Simulation summary

crystal; symmetry; method; result
NaLiNb2S4; P-3m1; PET-OMat-S (machine-learned potential); "Voigt–Reuss–Hill shear modulus 47.93 GPa; VRH-averaged elastic modulus E 118.8 GPa; single-crystal elastic constant C11 155.9 GPa; single-crystal elastic constant C12 54.21 GPa; single-crystal elastic constant C13 34.45 GPa; single-crystal elastic constant C33 132.3 GPa"
Hg₃Te₇Zn₄; Cm; Stillinger-Weber (force field); "Voigt–Reuss–Hill shear modulus 17.32 GPa; VRH-averaged elastic modulus E 46.36 GPa; Poisson's ratio (Hill) 0.338; longitudinal sound velocity v_l (polycrystalline) 3.223 km s⁻¹; transverse wave speed c_T in a polycrystalline solid 1.594 km s⁻¹; Debye temperature Θ_D from the average sound velocity 170.4 K"